First-principles data

Task: estimate the ωB97X-D3(BJ) result for the transition state of the gas-phase ligand exchange BBr3 + AlI3 → BBr2I + AlBrI2 (singlet path, step 2 of 2).
Answer: length of the B–Br bond that is cleaved in the reaction 2.71 Å, B-Br Mayer bond order (bond broken by the reaction) 0.28, length of the Al–I bond that is cleaved in the reaction 2.69 Å, Al-I Mayer bond order (bond broken by the reaction) 0.60, boron–iodine distance for the bond that the reaction forms 2.20 Å and B-I Mayer bond order (bond formed by the reaction) 1.00

Task: estimate the ωB97X-D3(BJ) result for the gas-phase ligand-exchange TS for BBr3 + SiCl4 → BBr2Cl + SiBrCl3 (singlet pathway).
Answer: r(B–Br) for the bond being broken 2.07 Å, order of the breaking boron-bromine bond from Mayer analysis 0.88, r(Si–Cl) for the bond being broken 2.32 Å, order of the breaking silicon-chlorine bond from Mayer analysis 0.69, distance between the B and Cl atoms of the bond being made 1.93 Å and Mayer bond order between the bond-forming B and Cl atoms 0.84